Computed values

| Compound | Symmetry | System | Functional | Remark | Result |
|---|---|---|---|---|---|
| stannite copper zinc germanium sulfide | - | Zn 2p photoelectron line, reference: zinc, in space group 194 | r2SCAN | - | BE relative to the VBM 1022.13 eV; core-electron binding energy shift (ΔCEBE) 0.33 eV; initial-state contribution to the core-level shift -0.69 eV; final-state contribution to the core-level shift 1.02 eV |
| KGeON | Pca2_1 | - | r2SCAN | - | high-frequency dielectric constant ε_∞ 3.36; ε_ionic 4.44; index of refraction 1.83; Δn 0.127; below-bandgap Fresnel reflectance 0.086; optical polarizability 6.37 Å³ per formula unit |
| CuZrF6 (copper(II) hexafluorozirconate) | C2/m | - | r2SCAN | has imaginary modes; without LO-TO splitting | maximum zone-center phonon frequency (no LO-TO splitting) 661 cm^-1 |
| Ca4RuO6 | R-3c | - | PBEsol+U | without LO-TO splitting | maximum zone-center phonon frequency (no LO-TO splitting) 639 cm^-1 |